Simulation summary

Al2YLaO6 (space group No. 155)
functional: PBEsol
remark: doubtful: it includes the strain energy of another functional's geometry
ΔE_mix vs. R-3c LaAlO3 and R-3c YAlO3: 15.68 meV per atom